DFT results

r2SCAN gives a (01-12) slab of trigonal ZnAl2 (P-3m1, no. 164) a work function φ of 4.1 eV.
r2SCAN predicts that a (112) slab of orthorhombic Mn3Co3Ga2 (Pmmm, no. 47) has a work function φ of 4.5 eV.
r2SCAN gives the (201) surface of TaGe (P213) a work function φ of 4.3 eV.
r2SCAN gives a (001) slab of tetragonal Ta3Te2 (I4/mmm, no. 139) a work function φ of 3.7 eV.